DFT results

VTi3C2N2 [No. 123] was studied in BLYP, where its electronic density of states near the Fermi level (within about 0.4 eV) equals 0.463 states/eV per atom. A Pb_Nb center in ordered Ta0.5Nb0.5W [No. 216] (1 in 8) was studied in PBEsol (remark: doubtful), where its electronic density of states near the Fermi level (within about 0.4 eV) equals 0.681 states/eV per atom. A neutral C vacancy (site 1 of 4) in Hf6TiC7 [R-3m] (42-atom cell) was studied in PBEsol (remark: doubtful: it relaxed to a cell whose proportions differ from the given one's by over 8%), where its electronic density of states near the Fermi level (within about 0.4 eV) equals 0.185 states/eV per atom. Within HISS, a v_Zr^0 center (site 2 of 5) in Zr12HfMg3 [No. 123] (32-atom cell) is found to have an electronic density of states near the Fermi level (within about 0.4 eV) of 0.853 states/eV per atom. ScYSe2 [No. 166] was studied in AM05, where its electronic density of states near the Fermi level (within about 0.4 eV) equals 0.572 states/eV per atom. Y8Sb3PTe4 [No. 166] was studied in BEEF-vdW, where its electronic density of states near the Fermi level (within about 0.4 eV) equals 0.413 states/eV per atom. A neutral Nb vacancy in NbCo4Ni [F-43m] (24-atom cell) was studied in r2SCAN-L, where its electronic density of states near the Fermi level (within about 0.4 eV) equals 1.251 states/eV per atom, its degree of spin polarisation around EF equals -63.08 %, its M_tot per cell equals 24.65 μB and its maximum local spin moment equals 1.597 μB. Within vdW-DF2, Pt2NbSeS2Te3 [No. 8] is found to have an electronic density of states near the Fermi level (within about 0.4 eV) of 0.542 states/eV per atom.